Calculated properties

Ni3 Rh1 Ta2 [Amm2, No. 38] | DFT (LDA) | theoretical energy gap: 0.0 eV